At the DFT-PBEsol level, rutile RuO2 shows a heat of formation of -1.12 eV per atom. Measurements on it find a formation enthalpy of -305 kJ/mol (tetragonal, 298 K). According to r²SCAN+D3(BJ), B2NSb [Amm2] has a heat of formation of 0.58 eV per atom.